First-principles data

RPBE+D3 gives a sheet of GeSe2 (P-3m1) (4 layers) (remark: doubtful) a work function Φ of 5.2 eV. PBE predicts that the (110) surface of NiCoPtAl3 (P4mm) (8.1 Å film) has a work function Φ of 4.9 eV. PBEsol gives CuAl2-type iron distannide (101) (thickness t = 6.1 Å) (remark: not the ground state) a work function Φ of 4.2 eV. PBEsol gives bismuth substituting for molybdenum in a sheet of molybdenum(IV) telluride (MoTe<sub>2</sub>) (with 25% bismuth) (remark: doubtful) a work function Φ of 4.6 eV. PBEsol gives chlorine substituting for sulfur (site 1 of 5) in a sheet of Sn<sub>4</sub>TiS<sub>10</sub> (with 10% chlorine) a work function Φ of 5.4 eV. r²SCAN predicts that a (100) film of TiGa3 (about 8 Å thick) has a work function Φ of 4.5 eV. WC predicts that tetragonal FeZr<sub>2</sub> (101) (thickness t = 4.2 Å) has a work function Φ of 3.1 eV. SCAN predicts that GaIn<sub>2</sub>PSb<sub>2</sub> (010) (No. 44) (thickness t = 6.7 Å) has a work function Φ of 4.7 eV. PW91 gives the (110) surface of TiRuNiGa (P4mm) (8.7 Å film) a work function Φ of 4.3 eV. LDA gives 2H AlCu<sub>3</sub> martensite (001) (thickness t = 13.7 Å) a work function Φ of 4.6 eV. PBEsol predicts that MnTaGe<sub>4</sub> (100) (No. 12) (thickness t = 4.1 Å) has a work function Φ of 4.5 eV. RPBE gives Ni<sub>3</sub>Hf (0001) (No. 194) (thickness t = 6.4 Å) a work function Φ of 4.2 eV. PBE+U gives Cu<sub>3</sub>InO<sub>2</sub> (100) (No. 3) (thickness t = 13.7 Å) (remark: doubtful) a work function Φ of 3.8 eV. LDA predicts that a (110)-oriented film of rhodium aluminide (RhAl) (roughly 8 Å in thickness, outermost Al sites occupied by Zr) has a work function Φ of 3.8 eV. PBE predicts that InNi<sub>2</sub>La<sub>2</sub> (100) (No. 127) (thickness t = 7.5 Å) has a work function Φ of 2.6 eV. PBEsol predicts that SrBa<sub>4</sub> (100) (No. 87) (thickness t = 10.8 Å) has a work function Φ of 2.4 eV. PBE gives NbTiSi<sub>4</sub> (110) (No. 22) (thickness t = 4.1 Å) a work function Φ of 4.2 eV. PBEsol gives rhombohedral molybdenum diboride (11-20) (thickness t = 6.0 Å) a work function Φ of 4.9 eV. PBE predicts that the (100) surface of NiPt (C2/m) (13.1 Å film) has a work function Φ of 5.4 eV. PBE gives a (111)-oriented film of Cd<sub>3</sub>Mg (roughly 10 Å in thickness, outermost Cd sites occupied by Zn) a work function Φ of 4.0 eV. PBE predicts that NiFeTe<sub>2</sub> (11-20) (No. 164) (thickness t = 7.8 Å) (remark: doubtful) has a work function Φ of 4.2 eV. PBE gives a (11-20)-oriented film of niobium(III) nitride (NbN) (roughly 9 Å in thickness, outermost Nb sites occupied by Zr) a work function Φ of 3.6 eV. LDA+SOC predicts that the (0001) surface of hcp Ag (P63/mmc) (19.1 Å film) has a work function Φ of 4.8 eV. Experiment gives Ag (phase not stated) a work function of 4.3 eV (average of many determinations). RPBE predicts that Al<sub>2</sub>CoIr (110) (No. 225) (thickness t = 8.3 Å) has a work function Φ of 4.8 eV. PBE predicts that the (10-10) surface of hcp Hf (P63/mmc) (13.7 Å film) has a work function Φ of 3.9 eV. Experiment gives Hf (P63/mmc) a work function of 3.53 eV (thermal work function, thermionic). RPBE predicts that VNb<sub>2</sub>N<sub>3</sub> (100) (No. 31) (thickness t = 4.4 Å) has a work function Φ of 3.7 eV. LDA gives a (10-10)-oriented film of niobium hemicarbide (Nb<sub>2</sub>C) (thickness t ≈ 8 Å) a work function Φ of 3.2 eV. PBE+D3(BJ) gives an atomically thin sheet of ReMoW<sub>2</sub>S<sub>8</sub> (No. 6) (layer number N = 1) a work function Φ of 4.0 eV. PBEsol predicts that an atomically thin sheet of Ge<sub>4</sub>H (outermost H replaced by Cl) has a work function Φ of 5.9 eV. r²SCAN gives the (10-10) surface of TaMo3N4 (P-3m1) (4.9 Å film) a work function Φ of 4.3 eV. r²SCAN gives the (001) surface of NbPS (Immm) (6.0 Å film) a work function Φ of 5.2 eV. PBEsol gives the (100) surface of B3NP2 (Imm2) (4.5 Å film) a work function Φ of 5.7 eV.